Computed values

[HSE06-D3(BJ)//r²SCAN+rVV10] Cl-terminated m-HfO₂(1̄11) (9.2 Cl nm⁻²), reaction Hf(CNCH3)* + 4 Cl* → Hf vacancy + HfCl4(CNCH3)(g) at a top Hf atom (originally bonded to 4 O and 3 Cl), 1.31 nm² slab cell (remark: not checked against measurements; includes the strain of a crowded layer; may include a rearrangement of the surface): desorption energy of the volatile etch product = 2.36 eV
[ωB97M-V//r²SCAN+rVV10] α-AlF₃(011̄2) with a single AlF₃ ad-unit, reaction Al(acnac)* + 2 F* → AlF2(acnac)(g) (acnac = 4-iminopent-2-en-2-olate) at the added Al atom (originally bonded to 5 F), 1.92 nm² slab cell (remark: not checked against measurements; a state may be metastable): desorption energy of the volatile etch product = 2.88 eV
[r²SCAN+rVV10] GaF3(01-12) at its sixfold site, reaction Ga(NMe2)3* → Ga vacancy + Ga(NMe2)3(g) at a top Ga atom (originally bonded to 6 F), 2.01 nm² cell (remark: not checked against measurements; a state may be metastable): desorption energy of the volatile etch product = 5.35 eV
[rev-vdW-DF2//r²SCAN+rVV10] bare monoclinic HfO2(-111), reaction Hf(acac)4* + 4 H* (on O) → Hf vacancy holding 4 H + Hf(acac)4(g) at a top Hf atom (originally bonded to 6 O), 1.31 nm² cell (remark: not checked against measurements; a state may be metastable; crowded by its periodic images): desorption energy of the volatile etch product = 3.24 eV
[r²SCAN+rVV10] fivefold site on the (011̄2) surface of CrF₃, reaction CrCl* + 2 F* → Cr vacancy + CrF2Cl(g) at a top Cr atom (originally bonded to 5 F), 1.27 nm² slab cell (remark: not checked against measurements; a state may be metastable; includes a rearrangement of the surface): desorption energy of the volatile etch product = 6.26 eV
[ωB97M-V//r²SCAN+rVV10] BaF₂(111) slab, reaction Ba(NH3)2* + 2 F* → Ba vacancy + BaF2(NH3)2(g) at a top Ba atom (originally bonded to 7 F), 1.48 nm² slab cell (remark: not checked against measurements): desorption energy of the volatile etch product = 5.68 eV
[rev-vdW-DF2//r²SCAN+rVV10] clean α-Al₂O₃(0001) surface, reaction AlCl3(THF)* + 3 H* (on O) → Al vacancy holding 3 H + AlCl3(THF)(g) at a top Al atom (originally bonded to 3 O), 1.37 nm² slab cell (remark: not checked against measurements; a state may be metastable): desorption energy of the volatile etch product = 2.38 eV
[ωB97M-V//r²SCAN+rVV10] ZnF₂(110) slab, reaction Zn(acnac)2* → Zn vacancy + Zn(acnac)2(g) (acnac = 4-iminopent-2-en-2-olate) at a top Zn atom (originally bonded to 5 F), 1.65 nm² slab cell (remark: not checked against measurements; a state may be metastable): desorption energy of the volatile etch product = 3.05 eV
[ωB97M-V//r²SCAN+rVV10] β-ZrF₄(100) + 1 ZrF₄ unit, reaction Zr(dmae)* + 3 F* → ZrF3(dmae)(g) (dmae = 2-dimethylaminoethoxide) at the added Zr atom (originally bonded to 6 F), 1.54 nm² slab cell (remark: not checked against measurements): desorption energy of the volatile etch product = 2.90 eV
[HSE06-D3(BJ)//r²SCAN+rVV10] fluorinated rutile SnO₂(110) surface with F coverage of 9.3 nm⁻², reaction Sn(NH3)2* + 4 F* → Sn vacancy + SnF4(NH3)2(g) at a top Sn atom (originally bonded to 5 O and 1 F), 1.29 nm² slab cell (remark: not checked against measurements; a state may be metastable; sensitive to the slab's thickness): desorption energy of the volatile etch product = 3.81 eV
[r²SCAN+rVV10] CuCl2(001), reaction Cu(OiPr)* + Cl* → Cu vacancy + CuCl(OiPr)(g) at a top Cu atom (originally bonded to 4 Cl), 1.67 nm² cell (remark: not checked against measurements; a lower magnetic state may exist): desorption energy of the volatile etch product = 3.42 eV
[r²SCAN+rVV10] amorphous HfOF₂, reaction Hf(C2H5)4* → Hf vacancy + Hf(C2H5)4(g) at a top Hf atom (originally bonded to 6 F), 1.39 nm² slab cell (remark: not checked against measurements; one site of one small amorphous model): desorption energy of the volatile etch product = 2.52 eV
[HSE06-D3(BJ)//r²SCAN+rVV10] MgF₂(110) slab, reaction Mg(OH)* + F* → Mg vacancy + MgF(OH)(g) at a top Mg atom (originally bonded to 5 F), 1.58 nm² slab cell (remark: not checked against measurements): desorption energy of the volatile etch product = 6.07 eV
[ωB97M-V//r²SCAN+rVV10] NiF₂(110) slab, reaction Ni(PMe3)2* + 2 F* → Ni vacancy + NiF2(PMe3)2(g) at a top Ni atom (originally bonded to 5 F), 1.20 nm² slab cell (remark: not checked against measurements): desorption energy of the volatile etch product = 4.52 eV
[HSE06-D3(BJ)//r²SCAN+rVV10] HfF4(100) with one added HfF4 unit, reaction HfI4* → HfI4(g) at the added Hf atom (originally bonded to 6 F), 1.52 nm² cell (remark: not checked against measurements): desorption energy of the volatile etch product = 1.47 eV
[ωB97M-V//r²SCAN+rVV10] HfF4(-111), reaction HfCl* + 3 F* → Hf vacancy + HfF3Cl(g) at a top Hf atom (originally bonded to 6 F), 1.78 nm² cell (remark: not checked against measurements): desorption energy of the volatile etch product = 2.92 eV
[RPBE//r²SCAN+rVV10] Ga₂O₃(010) (β phase, bare surface), reaction Ga(OiPr)3* + 3 H* (on O) → Ga vacancy holding 3 H + Ga(OiPr)3(g) at a top Ga atom (originally bonded to 3 O), 1.37 nm² slab cell (remark: not checked against measurements; the surface is metastable, as it has a lower form): desorption energy of the volatile etch product = 1.72 eV
[rev-vdW-DF2//r²SCAN+rVV10] fluorinated (111) facet of bixbyite In₂O₃ carrying 3.4 F per square nanometre, reaction In(tfac)2* + F* → In vacancy + InF(tfac)2(g) (tfac = trifluoroacetylacetonate) at a top In atom (originally bonded to 3 O and 3 F), 1.78 nm² slab cell (remark: not checked against measurements; a state may be metastable): desorption energy of the volatile etch product = 3.97 eV
[HSE06-D3(BJ)//r²SCAN+rVV10] AgCl(100) slab, reaction Ag(hfac)* → Ag vacancy + Ag(hfac)(g) at a top Ag atom (originally bonded to 4 Cl), 1.81 nm² slab cell (remark: not checked against measurements; includes a rearrangement of the surface; the whole slab distorted, so it may not be the real surface): desorption energy of the volatile etch product = 2.19 eV
[RPBE//r²SCAN+rVV10] MnCl₂(101̄4) slab, reaction Mn(CH3CN)* + 2 Cl* → Mn vacancy + MnCl2(CH3CN)(g) at a top Mn atom (originally bonded to 5 Cl), 1.58 nm² slab cell (remark: not checked against measurements): desorption energy of the volatile etch product = 0.80 eV
[rev-vdW-DF2//r²SCAN+rVV10] Ni(111) + adatom, reaction NiCl2(py)* → NiCl2(py)(g) (py = pyridine) at the added Ni atom (originally bonded to 3 Ni), 1.30 nm² slab cell (remark: not checked against measurements; a state may be metastable): desorption energy of the volatile etch product = 3.67 eV
[r²SCAN+rVV10] α-PdCl₂ (110), reaction Pd(N2H4)* + 2 Cl* → Pd vacancy + PdCl2(N2H4)(g) at a top Pd atom (originally bonded to 4 Cl), 1.55 nm² slab cell (remark: not checked against measurements): desorption energy of the volatile etch product = 3.91 eV
[HSE06-D3(BJ)//r²SCAN+rVV10] CoCl₂(101̄4) with an extra CoCl₂ formula unit, reaction Co(NH3)* + 2 Cl* → CoCl2(NH3)(g) at the added Co atom (originally bonded to 4 Cl), 1.49 nm² slab cell (remark: not checked against measurements): desorption energy of the volatile etch product = 1.85 eV
[rev-vdW-DF2//r²SCAN+rVV10] fluorinated (111) facet of bixbyite Y₂O₃ carrying 3.1 F per square nanometre, reaction Y(OCH3)* + 2 F* → Y vacancy + YF2(OCH3)(g) at a top Y atom (originally bonded to 3 O and 3 F), 1.94 nm² slab cell (remark: not checked against measurements): desorption energy of the volatile etch product = 7.89 eV